First-principles data

r2SCAN+D3(BJ) gives Ta₃Nb₄ (I4/mmm) a heat of formation of 0.0 eV/atom.